First-principles data

Within RPBE on rescaled r2SCAN geometries, an unsupported (110) film with a thickness of 0.75 nm, made of CoSi$_{2}$ (No. 225) (4 atomic layers, with 5 F atoms/nm² adsorbed in an ordered layer on the top face, 300 K, current along [1-10]) (remark: not checked against measurements) is found to have a σ/σ$_{bulk}$ (same constant τ) of 0.353.

Within RPBE on rescaled r2SCAN geometries, a free-standing 0.71 nm thick (111) film of Al3Sc (Pm-3m) (3 atomic layers, with 3.5 F atoms/nm² adsorbed in an ordered layer on the top face, 300 K, current along [10-1]) (remark: not checked against measurements) is found to have a σ/σ$_{bulk}$ (same constant τ) of 0.233.

Within PBEsol + non-self-consistent spin-orbit coupling on rescaled r2SCAN geometries, an unsupported (111) film with a thickness of 0.46 nm, made of W (No. 229) (5 atomic layers, 300 K, current along [10-1]) (remark: not checked against measurements; very sensitive to the Fermi level) is found to have a σ/σ$_{bulk}$ (same constant τ) of 0.0634.